Calculations on BaRh2P2 (I4/mmm) with r²SCAN yield an imaginary part of the interband dielectric function at 3 eV of 9.6 and an imaginary part of the interband dielectric function at 5 eV of 6.6. Calculations on CsHgFe2Cl8 (C2) with r²SCAN yield a mean local plus induced spin moment per Fe atom of 4.49 Bohr magnetons. With r²SCAN, we obtain for Zr5Mn4Zn (P4/mmm) a cell volume per atom of 18.9 Å^3/atom. With r²SCAN, we obtain for TiMoS3 (P21/m) a shear modulus μ of 63.5 GPa, a Young's modulus of 156 GPa, a Poisson's ratio of 0.23, a density of 4.70 g/cm^3, a K of 92.8 GPa and a universal elastic anisotropy index of 0.39. With r²SCAN, we obtain for Na2H2S (I4/mmm) a magnitude of e²qQ/h at the H site of 0.205 MHz, a highest zero-field quadrupole resonance frequency of the H nuclei of 0.154 MHz, a S-site Vzz of 0.88 ×10²¹ V/m², a S-site field-gradient asymmetry parameter of 0.00, a magnitude of e²qQ/h at the S site of 1.48 MHz and a highest zero-field quadrupole resonance frequency of the S nuclei of 0.742 MHz. With r2SCAN+rVV10, we obtain for Cs2LiScSb2 (Ibam) an E_above_hull of 0.0 meV atom⁻¹, a cohesive energy of 3.04 eV/atom, a density of 4.26 g/cm^3 and a formation energy E_f calculated with spin–orbit coupling (SOC) of -0.873 eV/atom. Calculations on RaZr(AsO4)2 (C2/m) with r²SCAN yield an avg. Bader vol. (Ra) of 29.9 Å³, an avg. Bader vol. (Zr) of 10.0 Å³, an avg. Bader vol. (As) of 7.9 Å³ and an avg. Bader vol. (O) of 17.2 Å³. Calculations on Ba2PdZnAl6 (R-3m) with r²SCAN yield a Ba-site Vzz of -10.6 ×10²¹ V/m², a Ba-site field-gradient asymmetry parameter of 0.00, a magnitude of e²qQ/h at the Ba site of 60.3 MHz, a highest zero-field quadrupole resonance frequency of the Ba nuclei of 30.2 MHz, a Pd-site Vzz of 0.44 ×10²¹ V/m² and a Pd-site field-gradient asymmetry parameter of 0.00.